Simulation summary

DFT-PBEsol predicts that a molybdenum mononitride(101̄0) slab [P6₃/mmc, no. 194] (slab thickness = 7.4 Å) has an average nearest-neighbour interatomic distance of 2.104 Å, a slab thickness between the outermost nuclei of 6.257 Å and a shortest interatomic contact of 2.084 Å.
DFT-PBE gives a delafossite PdCoO₂(112̄0) slab [R3̄m, no. 166] (slab thickness = 4.3 Å) an average nearest-neighbour interatomic distance of 1.881 Å, a slab thickness between the outermost nuclei of 2.802 Å and a shortest interatomic contact of 1.832 Å.
DFT-PBE gives a (111) film of YIn₃ (roughly 11 Å in thickness, outermost In sites occupied by Pb) an average nearest-neighbour interatomic distance of 3.229 Å, a thickness between the outermost atoms of 8.516 Å and a distance from a substituent to the closest unsubstituted atom of the slab of 3.313 Å.
DFT-PBE gives a GdFeO3-type barium zirconium sulfide(001) slab (slab thickness = 10.5 Å) (remark: doubtful: a label or description may not fit the structure that was computed) an average nearest-neighbour interatomic distance of 2.612 Å, a slab thickness between the outermost nuclei of 9.796 Å and a shortest interatomic contact of 2.350 Å.
DFT-PBE predicts that an orthorhombic TiNiSi(010) slab (slab thickness = 3.7 Å) has an average nearest-neighbour interatomic distance of 2.352 Å, a slab thickness between the outermost nuclei of 2.177 Å and a shortest interatomic contact of 2.342 Å.
DFT-PBEsol gives a (110) film of InAs (about 9 Å thick, with N for the outermost As) an average nearest-neighbour interatomic distance of 2.290 Å, a thickness between the outermost atoms of 5.266 Å and a distance from a substituent to the closest unsubstituted atom of the slab of 2.119 Å.
DFT-PBEsol gives a GST124(101̄1) slab [R3̄m, no. 166] (slab thickness = 7.3 Å) an average nearest-neighbour interatomic distance of 2.821 Å, a slab thickness between the outermost nuclei of 7.391 Å and a shortest interatomic contact of 2.714 Å.
DFT-PBE predicts that an InAlN₂(010) slab [Pmc2₁, no. 26] (slab thickness = 5.8 Å) has an average nearest-neighbour interatomic distance of 1.931 Å, a slab thickness between the outermost nuclei of 3.607 Å and a shortest interatomic contact of 1.877 Å.
DFT-PBE predicts that a VW₂Ge₂Si₄(010) slab [Fmmm, no. 69] (slab thickness = 15.9 Å) has an average nearest-neighbour interatomic distance of 2.584 Å, a slab thickness between the outermost nuclei of 15.08 Å and a shortest interatomic contact of 2.473 Å.
DFT-PBEsol predicts that the (010) surface of AgInBi [Imm2] (10.6 Å film) has an average nearest-neighbour interatomic distance of 2.999 Å, a slab thickness between the outermost nuclei of 9.323 Å and a shortest interatomic contact of 2.837 Å.
DFT-PBE gives an InAlPAs(112̄0) slab [R3m, no. 160] (slab thickness = 8.2 Å) an average nearest-neighbour interatomic distance of 2.450 Å, a slab thickness between the outermost nuclei of 7.178 Å and a shortest interatomic contact of 2.362 Å.
DFT-PBEsol gives a Ti₅Te₂Se₂(110) slab [C2/m, no. 12] (slab thickness = 6.7 Å) an average nearest-neighbour interatomic distance of 2.528 Å, a slab thickness between the outermost nuclei of 4.973 Å and a shortest interatomic contact of 2.418 Å.
DFT-PBEsol gives a (311) film of aluminum (roughly 11 Å in thickness, outermost Al sites occupied by Ti) an average nearest-neighbour interatomic distance of 2.709 Å, a thickness between the outermost atoms of 9.100 Å and a distance from a substituent to the closest unsubstituted atom of the slab of 2.665 Å.
DFT-PBEsol predicts that a zirconium titanate(001) slab [P2/c, no. 13] (slab thickness = 5.1 Å) has an average nearest-neighbour interatomic distance of 1.937 Å, a slab thickness between the outermost nuclei of 3.509 Å and a shortest interatomic contact of 1.891 Å.
DFT-PBE predicts that an AuInSn(112̄0) slab [P3m1, no. 156] (slab thickness = 3.7 Å) has an average nearest-neighbour interatomic distance of 2.746 Å, a slab thickness between the outermost nuclei of 1.840 Å and a shortest interatomic contact of 2.729 Å.
DFT-PBE predicts that a Sn₃PtTe₈(101̄0) slab [P3̄m1, no. 164] (slab thickness = 7.4 Å) has an average nearest-neighbour interatomic distance of 2.846 Å, a slab thickness between the outermost nuclei of 8.715 Å and a shortest interatomic contact of 2.678 Å.
DFT-PBE gives a MgLiBi(110) slab [F4̄3m, no. 216] (slab thickness = 9.3 Å) (remark: doubtful: the cells may differ in a second way, such as a distortion that only some of them made, so their differences needn't come from the stated change) an average nearest-neighbour interatomic distance of 2.852 Å, a slab thickness between the outermost nuclei of 8.016 Å and a shortest interatomic contact of 2.817 Å.
DFT-PBEsol predicts that a CaMgGe₂Si₂(112̄0) slab [R3m, no. 160] (slab thickness = 3.8 Å) has an average nearest-neighbour interatomic distance of 2.526 Å, a slab thickness between the outermost nuclei of 2.363 Å and a shortest interatomic contact of 2.293 Å.
DFT-PBE predicts that a La₂Sb(100) slab [I4/mmm, no. 139] (slab thickness = 4.7 Å) has an average nearest-neighbour interatomic distance of 3.228 Å, a slab thickness between the outermost nuclei of 3.207 Å and a shortest interatomic contact of 3.193 Å.
DFT-PBEsol predicts that the (001) surface of RuPdSi2 [P21] (14.2 Å film) has an average nearest-neighbour interatomic distance of 2.422 Å, a slab thickness between the outermost nuclei of 12.98 Å and a shortest interatomic contact of 2.385 Å.
DFT-PBEsol predicts that a (110) film of InN (about 11 Å thick, with Sc for the outermost In) has an average nearest-neighbour interatomic distance of 2.085 Å, a thickness between the outermost atoms of 8.541 Å and a distance from a substituent to the closest unsubstituted atom of the slab of 2.006 Å.
DFT-PBEsol gives a BaFe₂PAs(100) slab [I4mm, no. 107] (slab thickness = 3.8 Å) (remark: doubtful) an average nearest-neighbour interatomic distance of 2.381 Å, a slab thickness between the outermost nuclei of 3.631 Å and a shortest interatomic contact of 2.127 Å.
DFT-PBEsol gives a collapsed tetragonal Ca122(100) slab (slab thickness = 5.9 Å) (remark: doubtful) an average nearest-neighbour interatomic distance of 2.414 Å, a slab thickness between the outermost nuclei of 4.130 Å and a shortest interatomic contact of 2.216 Å.
DFT (r2SCAN) gives a MgCdSSe(112̄0) slab [P3m1, no. 156] (slab thickness = 8.3 Å) an average nearest-neighbour interatomic distance of 2.459 Å, a slab thickness between the outermost nuclei of 6.671 Å and a shortest interatomic contact of 2.365 Å.
DFT-PBE gives a hcp lithium(0001) slab (slab thickness = 10.2 Å) an average nearest-neighbour interatomic distance of 2.964 Å, a slab thickness between the outermost nuclei of 7.291 Å and a shortest interatomic contact of 2.964 Å.
DFT-PBE predicts that a Mg₃O₂Se(112̄0) slab [P3̄m1, no. 164] (slab thickness = 6.6 Å) has an average nearest-neighbour interatomic distance of 2.086 Å, a slab thickness between the outermost nuclei of 6.670 Å and a shortest interatomic contact of 1.956 Å.
DFT (r2SCAN) predicts that a sheet of SnPtSe2S2 has an average nearest-neighbour interatomic distance of 2.468 Å, a thickness between the outermost atoms of 2.876 Å, a length of lattice vector a of 3.692 Å, a lattice constant b of 6.379 Å, a mean nearest-neighbour (NN) distance of selenium for a coordination number of 3 of 2.571 Å and a mean nearest-neighbour (NN) distance of sulfur for a coordination number of 3 of 2.523 Å.
DFT-PBE gives a corundum-type indium oxide(0001) slab (slab thickness = 9.8 Å) an average nearest-neighbour interatomic distance of 2.097 Å, a slab thickness between the outermost nuclei of 7.567 Å and a shortest interatomic contact of 2.004 Å.
DFT-PBE gives a Mn₂NiZn(110) slab [P4/mmm, no. 123] (slab thickness = 4.1 Å) an average nearest-neighbour interatomic distance of 2.472 Å, a slab thickness between the outermost nuclei of 2.173 Å and a shortest interatomic contact of 2.418 Å.
r2SCAN+D3(BJ) gives a sheet of 3R-Nb₂CS₂ (3 monolayers) an average nearest-neighbour interatomic distance of 2.335 Å, a thickness between the outermost atoms of 22.68 Å and a mean interlayer spacing ⟨d⟩ of 8.535 Å.
DFT-PBE gives an InGaP₂(112̄0) slab [P3m1, no. 156] (slab thickness = 6.1 Å) an average nearest-neighbour interatomic distance of 2.407 Å, a slab thickness between the outermost nuclei of 4.595 Å and a shortest interatomic contact of 2.326 Å.
DFT-PBE predicts that the (111) surface of cubic BaCl2 [Fm-3m] (4.3 Å film) has an average nearest-neighbour interatomic distance of 3.218 Å, a slab thickness between the outermost nuclei of 2.239 Å and a shortest interatomic contact of 3.218 Å.